Calculated properties

## Y-doped Σ5 (001) twist grain boundary in fcc Cu, areal solute density 1/0.64 nm⁻²
RPBE results
remark: the same calculation in r2SCAN missed its lab check
lowest segregation energy, referenced to a substitutional site in bulk Cu (negative values favour segregation): -1.14 eV